DFT results

| Compound | Symmetry | System | Method | Remark | Result |
|---|---|---|---|---|---|
| F_O defect in a-In-Ga-Zn-O with a cation ratio of In:Ga:Zn = 3:2:1 | - | original O-site coordination: 1 Zn + 2 In at 2.01, 2.04 and 2.10 Å, respectively | HSE06 (relaxed in HSE06) | a learned potential made the glass; not checked against measurements; one site in one model | transition level ε(−/+) measured down from the CBM -0.65 eV |
| Si(001)-(2×1):H surface, apart from the reacting sites | - | reaction SiH3CH3(g) → SiH3* + CH3* (dissociative adsorption; SiH3 goes to the Ge atom and CH3 to the Si atom) at the two atoms of one dimer (bare Si and bare Ge), 2.36 nm² surface cell | transition-state theory on ωB97M-V//r²SCAN+rVV10 with a CCSD(T) cluster correction | r2SCAN+rVV10 missed its lab check on barriers | decadic logarithm of the rate per available site in 1/s, from the gas phase over the barrier, at 1 Torr and 400 °C -6.0; decadic logarithm of the rate per available site in 1/s, from the gas phase over the barrier, at 1 Torr and 600 °C -4.2; decadic logarithm of the rate per available site in 1/s, from the gas phase over the barrier, at 1 Torr and 800 °C -3.1; decadic logarithm of the rate per available site in 1/s, from the gas phase over the barrier, at 1 Torr and 1000 °C -2.3; log10 of the rate constant in s⁻¹ from the adsorbed state at 400 °C 1.0; log10 of the rate constant in s⁻¹ from the adsorbed state at 600 °C 3.5 |
| aqueous-phase reaction of F⁻ with SiH₂F-SiH₃ (Si cluster model) that breaks the Si-Si bond | - | explicit solvation by 3 further H2O, 1 mol dm⁻³ etchant, by an associative mechanism | ωB97M-V/SMD//B3LYP-D4 | this method missed its lab check | electronic complexation energy (reactant complex minus separated reactants) -27.6 kJ mol⁻¹; ΔE_el (separated reactants → INT1 adduct) -69.0 kJ mol⁻¹; ΔE‡_elec (separated reactants → TS2, Si–Si bond rupture) 1.9 kJ mol⁻¹; E_el(INT2, bond cleaved, new group on the center) − E_el(separated reactants) -4.9 kJ mol⁻¹; electronic energy of the third intermediate relative to the separated reactants (with the bond broken and a new group on the center) -20.7 kJ/mol; electronic energy of the fourth transition state relative to the separated reactants (2 H transfers) -3.6 kJ/mol |
| gaseous AlFCl | - | name: chlorofluoroaluminium | ωB97M-V//ωB97X-D3(BJ) | - | positive-ion energy change on relaxing from the neutral's geometry -0.95 eV; anion relaxation energy (E_relaxed − E_neutral geometry) -0.42 eV |
| clean AlN(101̄0) | - | N atom (bonded to 2 C and Si, and to Al of the surface; one of 2 alike) of intact adsorbed SiMe2(NMe2)2, adsorbed at a surface density of 1.08 × 10¹⁴ per cm² | HSE06 ΔSCF on r²SCAN+rVV10 geometries | its lab check passed, but had no case like this; at best metastable, as a reacted form is lower | N 1s core ionization energy (relative to the vacuum level of the surface with no adsorbate, calibrated using one experimental peak) 405.50 eV; ΔBE(N 1s) vs. the substrate peak 4.38 eV |
| non-crystalline In–Ga–Zn oxide with [In]:[Ga]:[Zn] = 1:2:1 | - | In atom (bonded to 6 O at 2.06 to 2.61 Å), melt-quench model no. 4, without defects | HSE06 on r²SCAN geometries | such values missed their lab check, which had only other elements; a learned potential made the glass | C_Q(¹¹⁵In) -219 MHz |
| wurtzite zinc oxide | P6₃mc | defect pair of Al substituting for Zn and a Zn vacancy defect, charge +1, spin 1, about Cs symmetry, nucleus: Zn with 4 O at 1.94 to 2.00 Å, 2.0 Å from the atom with the most spin, mean of 2 alike, the lower in isotropic coupling's size of 2 such | HSE06 | - | quadrupole coupling constant of ⁶⁷Zn 16.8 MHz; quadrupolar asymmetry parameter η_Q 0.32; atomic spin population (Voronoi partitioning) 0.005 electrons; l = 0 projected spin population in the atom's PAW sphere -0.005 electrons; atomic p spin population ρ_p (PAW sphere) -0.006 electrons; d-orbital spin population in the atom's PAW sphere 0.016 electrons |
| Mg solute at the Σ7(321)[1̄11] STGB of fcc Cu | - | one solute per 0.96 nm² of boundary area | RPBE | only its sign in r2SCAN was checked against measurements | Rice-Wang change in work of separation per solute atom, solute at its most stable site on either fracture surface (negative if embrittling) 0.07 eV |
| COS adsorbed on Cl-terminated Si(100)-(2×1) with one Cl per dimer atom | - | adsorbed as the whole molecule, 0.85 per square nanometre | ωB97M-V//r²SCAN+rVV10 | not checked against measurements | adsorption energy (negative if bound) -0.19 eV |
| dissociative ionization of gas-phase BF(OH)₂ by electron impact to give B(OH)₂⁺ + F + 2e⁻ | - | - | CCSD(T)//ωB97X-D3(BJ) | not checked against measurements | 0 K thermochemical threshold energy 14.05 eV |
| gaseous TaO(OMe)2 | - | name: dimethoxooxotantalum | ωB97X-D3(BJ) | - | zero point energy (ZPE) 2.351 eV |
| NiSi(010) surface step PH₃(ad) → PH₂(ad) + H(ad) (Ni/Si-terminated, cell edges b < a < c) | - | - | RPBE//rev-vdW-DF2 | - | E_TS − E_IS, with the adsorbed reactant as initial state 0.49 eV; transition-state energy referenced to the vapor-phase reactant -0.02 eV |
| reaction ScHI₂* + H* → ScI₂* + H₂* on the Al/Sc-terminated Al₃Sc(111) surface | - | - | rev-vdW-DF2 | this method missed its lab check; the saddle is only one stage's, and another may be higher; DFT didn't follow the whole path | barrier height from the separately adsorbed reactants 0.78 eV |
| free-standing (011) slab of monoclinic (P21/c) ZrO₂ with 3 cation layers | - | clean slab | r²SCAN+rVV10 | not checked against measurements | surface stress component parallel to the 5.13 Å lattice vector (positive = tensile) -0.36 N/m; surface stress f_⊥ (perpendicular to the 5.13 Å cell edge, positive for tension) 3.96 N/m; unsigned shear surface stress along the cell's 5.13 Å side 0.32 N/m |
| ZrO₂:Te (Pca2₁, Te on 3.12% of cation sites) | - | fully relaxed, one Zr₃₁TeO₆₄ SQS, lowest unconstrained polarization switching pathway found for 32 f.u. | HSE06 on r²SCAN+rVV10 geometries | - | computed E_gap (at the transition state) 4.61 eV |
| SiHMe3 adsorbed on bare TiN(111), ending in Ti | - | adsorbed as the whole molecule, 1.08 per square nanometre | rev-vdW-DF2 | the same calculation in r2SCAN+rVV10 missed its lab check; at best metastable, as a reacted form is lower in r2SCAN+rVV10 | adsorption energy (negative if bound) -1.05 eV |
| [NbOF₃(OH)₂]²⁻ dianion in the aqueous phase | - | singlet octahedral complex | ωB97M-V/SMD//B3LYP-D4 with 12 explicit outer waters | - | combined IAO charge of all outer-sphere H2O molecules -0.45 e |
| niobium arsenide | I4₁md | freestanding (001) thin film (t = 1.18 nm), asymmetric slab of 8 atomic layers, Nb-terminated top surface, 300 K, transport along the higher-conductivity in-plane <100> direction | RPBE on rescaled r²SCAN geometries | not checked against measurements | ballistic conductance normalised to width 4.77 G₀/nm; Sharvin conductance per unit cross section G_Sh/A 0.311 ×10¹⁵ S/m²; ballistic conductance per area normalized to the bulk value 5.82; conductivity normalised by its bulk value at the same constant τ 3.90; G↑/(G↑ + G↓) in the ballistic limit (↑ = majority spin) 51 % |
| free sheet of graphene | - | one impact of a neutral 35 eV Ar atom, incidence ⊥ surface, two top-layer C atoms 1.10 and 1.11 Å off the incident axis, slab T = 0 K, depth from the top host atom (+ below, − above) | r²SCAN molecular dynamics | one trajectory, not a mean | projectile nearest-neighbour distance after 62.1 fs 3.21 Å; projectile nearest-neighbour distance after 86.9 fs 3.19 Å; projectile nearest-neighbour distance after 110.3 fs 3.57 Å |
| amorphous ternary oxide containing indium and gallium in a mole ratio of 1 to 5 | - | Ga atom (neighbours O at 1.84, 1.88 and 1.89 Å; H at 1.58 Å; nearest metal Ga at 2.77 Å; 1.58 Å from the defect) at an O vacancy holding one H (charge 0; as H on metal; the missing O was bonded to 1 In and 2 Ga; nearest metals Ga at 1.8 Å, Ga at 2.0 Å, In at 2.1 Å, Ga at 3.6 Å and Ga at 3.6 Å) | LAK on r²SCAN geometries | not checked against measurements; a learned potential made the glass; it may ionize in a larger cell; the isotropic part lacks core polarization; this form is never the stable one in HSE06 | ⁶⁹Ga isotropic hyperfine coupling constant 138 MHz; ⁶⁹Ga hyperfine tensor principal component with the smallest absolute value 128 MHz; intermediate-magnitude principal value of the ⁶⁹Ga hyperfine tensor 129 MHz; largest-magnitude principal component of the gallium-69 hyperfine interaction 156 MHz |
| SiCl₄ on hydroxylated hexagonal La₂O₃(0001) at 10.0 OH nm⁻² | - | adsorbed as the whole molecule, 0.83 per square nanometre | r²SCAN+rVV10 | not checked against measurements; one of several forms of this termination; the surface is metastable, as it has a lower form; at best metastable, as a reacted form is lower in r2SCAN+rVV10; a bond of the surface opens | adsorption energy (negative if bound) -2.57 eV |
| gaseous octamethylcyclotetrasiloxane (OMCTS) | - | C atom (bonded to 3 H and Si; one of 8 alike), free molecule | r²SCAN on r²SCAN+rVV10 geometries | - | net Bader charge of the carbon atom in the ground state -0.78 e; Bader charge on core-ionised C, counting the hole's positive charge -1.41 e |
| a-SiCN:H with 21 at.% H (modeled as Si₄₆N₃₂C₂₆H₂₈) | - | one Ne atom, at rest in the deepest energy well of a single cell, centered 2.21 Å from the closest atom of the undisturbed matrix, with a closest contact of 2.22 Å between Ne and H | r²SCAN+rVV10 | the glass is a bond-switching model | net atomic charge on Ne (Bader) -0.03 e; maximum displacement d_max of any glass atom 0.08 Å; deformation energy of the glass 0.00 eV |
| the gas-phase dissociation GaEtCl2⁻ → GaEtCl + Cl⁻ | - | - | ωB97M-V//ωB97X-D3(BJ) | not checked against measurements | ΔE of dissociation at 0 K 1.93 eV |